{"formula": "monoclinic Cs2Cu2SnO4", "sg": "C2", "xc": "r²SCAN", "V/N [Å³ per atom]": 22.6}
{"formula": "tetragonal Nb3Ru5B2", "sg": "P4/mbm", "xc": "r²SCAN", "V/N [Å³ per atom]": 13.3}